Simulation summary

At the HSE06 level, an O vacancy near the interface of amorphous HfO2 on amorphous In2O3 (6.5 Å into the amorphous In2O3 from interface 1) (remark: one site in one model; one charge is only metastable; the glass itself may hold the carrier; this method missed its lab check) shows a transition level above valence band of amorphous In2O3 (+1/0) of 2.47 eV.